NbFeP (#216) by DFT-r2SCAN -> harmonic average of the effective mass of holes over crystal directions 0.869 mₑ
3R-niobium disulfide, -1% biaxial strain in the (0001) plane by optB88-vdW -> average volume per atom 19.5 Å3/atom
YPdP (#194) by DFT-r2SCAN -> average volume per atom 18.8 Å3/atom
HfPt2Se5Te (Cm) by MN12-SX -> computed minimum vertical band gap 1.429 eV
ordered InSb0.5As0.5 (#115) by DFT-PBEsol -> stiffness matrix element C44 29.35 GPa, Poisson's ratio (Hill) 0.300, hardness (Vickers, empirical estimate) 3.380 GPa, longitudinal wave velocity of the polycrystalline aggregate 3.728 km s⁻¹, transverse sound velocity vt of the polycrystalline aggregate 1.992 km s⁻¹, Debye temperature from elastic wave velocities 210.0 K
CaGeS2 (#6) by MACE-MPA-0 (machine-learned potential) -> E_form -1.18 eV/atom
As3GaN4 (#156) by WC (remark: doubtful: it includes the strain energy of another functional's geometry) -> E_form 0.63 eV/atom
zinc oxide (#136), +0.8% uniaxial strain along [001] by DFT-r2SCAN -> average strain perpendicular to the loading direction -0.361 %
LiLuZn (P-62m) by DFT-r2SCAN -> computed band gap 0.00 eV
SnGe6C (#156), +0.75% uniaxial strain along [0001] by DFT (LDA) -> average volume per atom 20.9 Å3/atom
CaLaIn4 (#44) by HISS -> N(E) within ~0.2 eV of EF 0.427 states/eV per atom
Cu2HgSiS4 (#121) by DFT-HSE06 -> E_form -0.53 eV/atom